Calculated properties

| compound | case | method | remark | segregation energy from the film's middle (negative if favorable) [eV per Hf] |
|---|---|---|---|---|
| free-standing slab model of the anatase (I41/amd) TiO2 (101) surface containing 6 cation layers | bare 2×1 supercell of 39 Å² with 1 Hf substituting for Ti, dopants in cation layer 2 from the surface | PBEsol on r²SCAN+rVV10 geometries | the same calculation in r2SCAN+rVV10 missed its lab check | -0.042 |